Computed values

Mo2Se3S [P-6m2]
functional: r2SCAN+rVV10 and r2SCAN
piezoelectric stress coefficient e33 maximized over crystal orientation: 0.00 C m⁻²
piezoelectric coefficient d33 maximized over crystal orientation: 0.0 pC/N
maximum shear piezoelectric charge constant: 0.0 pC/N
abs(dh): 0.0 pC/N
maximum longitudinal piezoelectric voltage coefficient: 0.1 mV m/N
maximum thickness-mode electromechanical coupling coefficient k_t²: 0.0 %

Pb1 Sn1 Te2 [R-3m], holes
functional: HSE06 + SOC
highest power factor normalised by the relaxation time at room temperature with a Seebeck coefficient of magnitude no less than 100 microvolts per K: 36 ×10¹⁰ W/(m K² s)

cristobalite-type BAsO4
functional: r2SCAN
formation energy: -1.8 eV per atom

H2 O6 S1 Th1 [Pnma]
functional: r2SCAN
calculated direct gap Eg^dir: 5.84 eV
calculated band gap including spin-orbit coupling: 5.75 eV

Cr2 O5 Ti1 [Cmcm], for T = 600 K
functional: r2SCAN+U
phonon frequency below which 50% of the heat is carried: 91 1/cm
phonon frequency below which 90% of the heat is carried: 285 1/cm

La1 O4 Y1 [Cm]
functional: r2SCAN
heat capacity per unit mass at room temperature: 0.425 J g⁻¹ K⁻¹

zavaritskite (BiOF)
functional: r2SCAN
vibrational Helmholtz energy A_vib at 50 K: 38 meV/atom
vibrational Helmholtz energy A_vib at 100 K: 35 meV/atom
vibrational Helmholtz energy A_vib at 200 K: 17 meV/atom
vibrational Helmholtz energy A_vib at 298 K: -11 meV/atom
vibrational Helmholtz energy A_vib at 600 K: -137 meV/atom
vibrational Helmholtz energy A_vib at 1000 K: -363 meV/atom

Na3AlH6 [P21/c]
functional: r2SCAN
calculated direct gap Eg^dir: 3.54 eV

LiBH4·H2O [P21/c]
functional: r2SCAN+rVV10
remark: without LO-TO splitting
maximum zone-center phonon frequency (no LO-TO splitting): 3595 1/cm

epsilon-Ag3Sn [Pmmn], at 300 K
functional: r2SCAN
remark: metallic, and in good metals electrons carry most of the heat; the lattice part leaves out scattering by electrons, so may be too high
κel at room temperature from the Wiedemann–Franz relation: 76 W m⁻¹ K⁻¹
a-axis phonon thermal conductivity κph: 1.4 W m⁻¹ K⁻¹
κL along b: 1.0 W m⁻¹ K⁻¹
κL along c: 0.92 W m⁻¹ K⁻¹

Mg2 O8 Rh3 [C2/m]
functional: r2SCAN
vibrational Helmholtz energy A_vib at 50 K: 71 meV/atom
vibrational Helmholtz energy A_vib at 100 K: 70 meV/atom
vibrational Helmholtz energy A_vib at 200 K: 63 meV/atom
vibrational Helmholtz energy A_vib at 298 K: 49 meV/atom
vibrational Helmholtz energy A_vib at 600 K: -28 meV/atom
vibrational Helmholtz energy A_vib at 1000 K: -185 meV/atom

Y4O(NO3)(OH)9 [P21]
functional: r2SCAN
remark: signs depend on the cell's orientation
linear electro-optic coefficient r52: 0.67 pm/V
linear electro-optic coefficient r63: 0.41 pm/V
linear electro-optic coefficient r43: -0.34 pm/V
linear electro-optic coefficient r61: 0.34 pm/V
linear electro-optic coefficient r41: 0.28 pm/V
linear electro-optic coefficient r12: 0.28 pm/V

Ba2MgP2 [Ibam]
functional: r2SCAN+rVV10
vibrational Helmholtz energy A_vib at 50 K: 29 meV/atom
vibrational Helmholtz energy A_vib at 100 K: 24 meV/atom
vibrational Helmholtz energy A_vib at 200 K: 2 meV/atom
vibrational Helmholtz energy A_vib at 298 K: -30 meV/atom
vibrational Helmholtz energy A_vib at 600 K: -174 meV/atom
vibrational Helmholtz energy A_vib at 1000 K: -423 meV/atom

O8 P2 Pb3 [C2/c]
functional: r2SCAN
vibrational Helmholtz energy A_vib at 50 K: 73 meV/atom
vibrational Helmholtz energy A_vib at 100 K: 69 meV/atom
vibrational Helmholtz energy A_vib at 200 K: 53 meV/atom
vibrational Helmholtz energy A_vib at 298 K: 30 meV/atom
vibrational Helmholtz energy A_vib at 600 K: -74 meV/atom
vibrational Helmholtz energy A_vib at 1000 K: -265 meV/atom

Bi1 Co1 O5 P1 [P21/c]
functional: r2SCAN+U
calculated direct gap Eg^dir: 3.71 eV
calculated band gap including spin-orbit coupling: 3.31 eV

B2 H12 Li2 N2 [P212121]
functional: r2SCAN+rVV10
first moment of the normalized lithium partial phonon density of states: 323 1/cm
first moment of the normalized boron partial phonon density of states: 565 1/cm
first moment of the normalized nitrogen partial phonon density of states: 590 1/cm
first moment of the normalized hydrogen partial phonon density of states: 1471 1/cm